Computed values

* FeO2 in P42nm, -0.8% uniaxial strain along [100]: HSE06 net magnetic moment 0.00 μB per atom